Computed values

compound, space group, functional, remark, result
LiNiO2, C2/c, r2SCAN+U, -, largest atomic moment 1.00 μB; magnetisation 0.00 T; lead of parallel spins over the best other order -5 meV per magnetic atom
MgScTiS4, Pm, r²SCAN, the magnetic order is undecided, largest atomic moment 0.78 μB; magnetisation 0.08 T
CaNb2S6, P1, r²SCAN, -, largest atomic moment 0.22 μB; magnetisation 0.00 T; size of the spin polarisation at Fermi level 0.00 %; lead of parallel spins over the best other order -4 meV per magnetic atom
CuHg3AlO5, P21, r²SCAN, -, largest atomic moment 0.59 μB; magnetisation 0.00 T; lead of parallel spins over the best other order -29 meV per magnetic atom